Simulation summary

| Formula | Space group | Functional | Remark | top zone-centre optical mode [cm-1] |
|---|---|---|---|---|
| Pt3S | Cmcm | MACE-MPA-0 (machine-learned potential) | doubtful: it relaxed to a cell whose proportions differ from the given one's by over 8%; without LO-TO splitting | 252 |
| In3Al2As2Bi3 | Imm2 | r²SCAN | without LO-TO splitting | 314 |